Simulation summary

We ran r2SCAN+rVV10 with HSE06 band edges on Ba<sub>3</sub>V<sub>2</sub>O<sub>8</sub>(0001) [R-3m] covered by Bi(01-12) [R-3m] (remark: this method failed a lab check: a barrier's change between two metals on one substrate) and found that its n-type SBH is 2.98 eV and its p-type SBH is 2.36 eV.